Simulation summary

* Al25Si12.5O62.5 glass, H at the O position (H_O): HSE (remark: this method missed its lab check; a learned potential made the glass; HSE06 spreads holes too much in silica; only 3 of 6 sites gave a value; often inside a band) standard deviation over sites of the vertical level above valence band (charge 0 to -1) 0.31 eV